optB88-vdW gives Ag substituting for Hg (site 2 of 5) in Hg5ZnS6 (space group P3m1) (1 in 20) (remark: doubtful: the moment doesn't fit the electron count, so bands are partly filled on this k-mesh) a total spin moment per cell of 0.600 Bohr magnetons and a maximum local spin moment of 0.068 Bohr magnetons. r2SCAN predicts that a neutral I vacancy in Ca2NI (space group P63/mmc) (32-atom cell) has a calculated largest Eg near the Fermi energy of 1.076 eV and a calculated ε(lowest unoccupied) − ε(highest occupied) of 0.073 eV. r²SCAN+SOC gives the (110) face of InPtZn (space group #216) (8.7 Å film) a calculated bandgap energy of 0.00 eV. r2SCAN gives Ni-site Co (site 1 of 2) in AgAl4Ni3 (space group #123) (1 in 12) a density of states within about 0.4 eV of the Fermi energy of 0.384 states/eV per atom.